DFT results

The O atom (of those within 4 Å) whose 1s level changes most at an O vacancy (charge 0) in amorphous In-Zn oxide (In:Zn = 5:1) was studied in r²SCAN with a full core hole (remark: such values missed their lab check; a learned potential made the glass; most sites may ionize in a larger cell; some sites aren't minima in HSE06; some sites include a lasting rearrangement of the glass), where its site-averaged oxygen K-edge X-ray absorption centroid shift (8 sites bonded to 3 indium and 1 zinc atoms, each referenced to the same atom without the defect) equals -0.02 eV and its O K-edge XANES centre-of-gravity shift relative to the defect-free host at the same atom, averaged over the 4 sites coordinated by 4 In equals -0.29 eV.